DFT results

compound & case & functional & remark & reverse barrier [eV] \\
\hline
clean Si(001)-(2×1) terraces separated by rebonded SB steps & reaction AsH2C(CH3)3(g) → AsHC(CH3)3* + H* (dissociative adsorption) at two neighbouring rebonded atoms at a step's foot (bare Si and bare Si), surface cell area 4.73 nm² & rev-vdW-DF2//r²SCAN+rVV10 & r2SCAN+rVV10 missed its lab check on barriers; a structure isn't fully relaxed; its electronic state is in doubt; the steps were kept buckled, though a level form with spins is lower in some methods & 1.27 \\